Simulation summary

## monoclinic Al₃Ti₂Hf₄C₃ (space group C2/c), N substituting for C (N_C) (site 2 of 2), on 1 of 6 sublattice sites
r2SCAN-L results
remark: doubtful: it includes the strain energy of another functional's geometry
substitution energy: -1.76 eV

## TaSi2 (space group P3212), K substituting for Ta, 1 in 9
HSE06 results
substitution energy: 7.36 eV

## trigonal InPd₃Ti₂ (space group P3̄m1), Au substituting for Pd (Au_Pd) (next to 1 In, 6 Pd and 7 Ti), on 1 of 18 sublattice sites
BEEF-vdW results
substitution energy: 0.40 eV

## orthorhombic Ti₄SiN₂ (space group Cmcm), C substituting for N (C_N), on 1 of 12 sublattice sites
HSE06 results
substitution energy: 1.50 eV

## tetragonal Cu₄MgCa₂ (space group I4/mcm), Sc substituting for Mg (Sc_Mg), on 1 of 4 sublattice sites
SevenNet-0 (machine-learned potential) results
substitution energy: -0.13 eV

## rhombohedral TaHf₃Sc₄N₈ (space group R3̄m), P substituting for N (P_N) (next to 3 Hf and 3 Sc), on 1 of 16 sublattice sites
MACE-MPA-0 (machine-learned potential) results
substitution energy: 3.12 eV

## ilmenite-type ZnTiO3 (space group R-3), Mg substituting for Ti, 1 in 8
SevenNet-0 (machine-learned potential) results
substitution energy: 5.19 eV

## orthorhombic Al₂CaSe₄ (space group Cccm), Zn substituting for Al (Zn_Al), on 1 of 12 sublattice sites
r2SCAN+D4 results
substitution energy: 2.17 eV

## Cu4GaP10 (space group R3m), Ag substituting for Cu (6-fold site), 1 in 8
HSE06 results
remark: doubtful: it includes the strain energy of another functional's geometry
substitution energy: 0.19 eV

## trigonal ScMgSe₂ (space group P3̄m1), N substituting for Se (N_Se) (next to 3 Mg and 3 Sc), on 1 of 18 sublattice sites
LDA results
remark: doubtful: it includes the strain energy of another functional's geometry
substitution energy: 0.30 eV

## CaHSBr (space group P63mc), Cl substituting for Br, 1 in 18
SevenNet-0 (machine-learned potential) results
substitution energy: -0.34 eV

## hexagonal Co₃Si (space group P6₃/mmc), W substituting for Co (W_Co), on 1 of 18 sublattice sites
TM results
remark: doubtful: it includes the strain energy of another functional's geometry
substitution energy: 0.76 eV

## rhombohedral ZrBi₂SrO₆ (space group R3), Sb substituting for Bi (Sb_Bi) (site 2 of 2), on 1 of 8 sublattice sites
HSE06 results
substitution energy: -0.58 eV

## monoclinic ordered InP₀.₄Sb₀.₆ (space group Cm), Sn substituting for In (Sn_In) (site 3 of 5), on 1 of 15 sublattice sites
PBEsol results
remark: doubtful
substitution energy: 0.67 eV

## trigonal TiZr₄HfN₆ (space group P3m1), Sn substituting for Zr (Sn_Zr) (site 1 of 4), on 1 of 16 sublattice sites
PBEsol results
substitution energy: 6.40 eV

## CsCrSe2 (space group R-3m), Sb substituting for Se, 1 in 14
r2SCAN+rVV10 results
remark: doubtful: it includes the strain energy of another functional's geometry
substitution energy: 2.61 eV

## tetragonal ordered GaP₀.₅Sb₀.₅ (space group I4̄2d), S substituting for P (S_P), on 1 of 10 sublattice sites
PET-MAD-S 1.6 (machine-learned potential) results
substitution energy: 0.06 eV

## tetragonal Ag₂SrBaTe₂F₂ (space group P4mm), Cl substituting for F (Cl_F), on 1 of 8 sublattice sites
PET-MAD-S 1.6 (machine-learned potential) results
substitution energy: 2.65 eV

## mitrofanovite Pt₃Te₄ (space group R3̄m), Zr substituting for Pt (Zr_Pt) (next to 3 Pt and 3 Te), on 1 of 12 sublattice sites
r2SCAN results
substitution energy: -1.06 eV

## stannite SnCdCu₂S₄, Ge substituting for Cd (Ge_Cd), on 1 of 4 sublattice sites
PBEsol results
substitution energy: 1.50 eV

## MnFeCo2Ni4 (space group P-4m2), Au substituting for Ni (next to 4 Co, 2 Fe, 2 Mn and 4 Ni), 1 in 16
PBEsol results
substitution energy: 0.63 eV

## CuAl2O4 (space group Fd-3m), Nb substituting for Al, 1 in 8
MACE-MPA-0 (machine-learned potential) results
substitution energy: 0.96 eV

## rhombohedral ordered CaMg₁.₅Zn₀.₅ (space group R3̄m), Sn substituting for Zn (Sn_Zn), on 1 of 4 sublattice sites
mBEEF results
remark: doubtful: it includes the strain energy of another functional's geometry
substitution energy: -1.06 eV

## SiO2 (space group C2/m), Al substituting for Si (site 2 of 3), 1 in 12
MACE-MPA-0 (machine-learned potential) results
substitution energy: 1.15 eV